{"formula": "AlIn3N4", "sg": "Pm-3m", "xc": "DFT (r2SCAN)", "remark": "doubtful: the cell and its end members may not have kept one structure", "energy of mixing from AlN and InN in the Fm-3m structure [meV/atom]": 209.2}
{"formula": "AlInN2", "sg": "P4/mmm", "xc": "revPBE", "remark": "doubtful: it includes the strain energy of another functional's geometry", "energy of mixing from AlN and InN in the Fm-3m structure [meV/atom]": 324.2}